First-principles data

At the DFT (LDA) level, MgCd2Se3 (space group I-4m2) shows a calculated minimum direct band gap of 0.934 eV.
According to PBE+D3(BJ), BAlP2 (space group R3m) has a calculated minimum direct band gap of 1.533 eV.
According to DFT (PBE), fluorite-type HgF2 (at 1.5 gigapascals) has a calculated minimum direct band gap of 0.935 eV.
At the HSE06@PBE level, AlSb (space group F-43m) shows a calculated minimum direct band gap of 2.199 eV. As measured, it has a smallest direct gap of 2.22 eV (300 K, optical).
According to HSE06@PBE, NaCl-type CaS has a calculated minimum direct band gap of 4.410 eV. Measurements on it find a smallest direct gap of 5.3 eV.
According to GW (G₀W₀@LDA), SrBr2 (space group Fm-3m) (same cell size and shape as SrCl2) has a calculated minimum direct band gap of 6.190 eV.
At the hybrid DFT (HSE06) level, zinc-blende InP (space group F-43m) (+3% uniaxial strain along [001]) shows a calculated minimum direct band gap of 1.357 eV. As measured, unstrained InP (cubic (-43m), F-43m) has a band gap of 1.35 eV.
At the PBE+D3(BJ) level, 2H-SnS2 (space group P-3m1) (+1% isotropic strain within the (0001) plane) shows a calculated minimum direct band gap of 1.437 eV. When unstrained SnS2 (CdI2 type, P-3m1) is measured, the smallest direct gap is 2.88 eV (single crystal, forbidden direct transitions, optical absorption).
According to GW (G₀W₀@PBE), rutile SnO2 (-2% isotropic strain within the (001) plane) has a calculated minimum direct band gap of 2.571 eV. In experiments on unstrained SnO2 (P42/mnm), the band gap is 3.6 eV (bulk).
At the DFT (PBEsol) level, galena (PbS) shows a calculated minimum direct band gap of 0.194 eV. When it is measured, the smallest direct gap is 0.41 eV (rocksalt, 300 K, direct).
At the PBE0 level, zinc-blende BAs shows a calculated minimum direct band gap of 4.852 eV. Experiment gives it a smallest direct gap of 4.12 eV (298 K, ellipsometry).
According to DFT (PBE), KYS2 (space group R-3m) has a calculated minimum direct band gap of 3.039 eV.
According to GW (G₀W₀@PBE), zinc-blende GaAs (space group F-43m) (uniaxial strain ε = -1.2% along [110]) has a calculated minimum direct band gap of 1.192 eV. Experimentally, unstrained GaAs (F-43m) has a band gap of 1.4 eV (300 K).
According to DFT (r2SCAN), CaCN2 (space group R-3m) (+1.5% biaxial strain in the (0001) plane) has a calculated minimum direct band gap of 4.729 eV.
At the r2SCAN+D3(BJ) level, rock-salt SrSe (space group Fm-3m) (uniaxial strain ε = -2.4% along [110]) shows a calculated minimum direct band gap of 3.091 eV. In the lab, unstrained SrSe (NaCl structure, Fm-3m) shows a smallest direct gap of 4.47 eV (2 K, at X).
At the GW (G₀W₀@PBE) level, PtS (space group P42/mmc) (at 4 GPa) shows a calculated minimum direct band gap of 1.063 eV. Experimentally, PtS (P42/mmc) at ambient pressure has a band gap of 0.64 eV (thermal gap).